Computed values

Q: What does r2SCAN+rVV10 give for O8 Sn2 Th3 (I4/mmm)?
A: The formation energy per atom is -3.35 eV/atom.